First-principles data

Pd<sub>3</sub>PtSr<sub>2</sub> [R-3m], point defect Zn<sub>Pt</sub>, on 1 of 4 sublattice sites | BEEF-vdW | electronic DOS in a window of about ±0.4 eV centered on the Fermi energy: 0.436 states/eV per atom
Y2NiZn7 [P-4m2], neutral Zn vacancy (site 4 of 5), 30-atom cell | AM05 | electronic DOS in a window of about ±0.4 eV centered on the Fermi energy: 0.600 states/eV per atom
NiPtCo<sub>4</sub> [Pmm2], point defect Co<sub>Ni</sub><sup>×</sup>, calculated in a cell of 36 atoms | BEEF-vdW | electronic DOS in a window of about ±0.4 eV centered on the Fermi energy: 1.077 states/eV per atom | DOS spin polarization near E<sub>F</sub>: -64.60 % | net spin magnetisation per cell: 47.51 μ_B | largest single-site spin moment (m<sub>max</sub>): 1.738 μ_B
SnRhIrHf [I-4m2] | DFT-r2SCAN (remark: doubtful: the average over energy may be far from the value at the Fermi level itself, and can even change the other way) | electronic DOS in a window of about ±0.4 eV centered on the Fermi energy: 0.431 states/eV per atom
Mo<sub>3</sub>TiS<sub>6</sub>Se<sub>2</sub> [Pm], point defect V<sub>Mo</sub><sup>×</sup> (site 3 of 3), calculated in a cell of 24 atoms | rVV10 (remark: doubtful: the cell, or its vacuum, may be too small for this result) | electronic DOS in a window of about ±0.4 eV centered on the Fermi energy: 0.535 states/eV per atom
AlGaInSb<sub>3</sub> [Amm2] | TM | electronic DOS in a window of about ±0.4 eV centered on the Fermi energy: 0.346 states/eV per atom
Ag<sub>3</sub>Yb<sub>5</sub> [Fmmm], point defect N<sub>i</sub><sup>×</sup>, calculated in a cell of 32 atoms | HSEsol | electronic DOS in a window of about ±0.4 eV centered on the Fermi energy: 0.481 states/eV per atom
η2-CuAl [C2/m], point defect Ga<sub>Cu</sub> (site 2 of 3), 6.67% Ga doping | r2SCAN+SOC | electronic DOS in a window of about ±0.4 eV centered on the Fermi energy: 0.212 states/eV per atom